Formula & Space group & Method & Theoretical bandgap energy [eV] \\
\hline
HfO$_{8}$W$_{2}$ & C2/c, #15 & HSEsol & 4.67 \\
CaGa$_{6}$Pd$_{4}$ & P-6m2, #187 & r²SCAN & 0.00 \\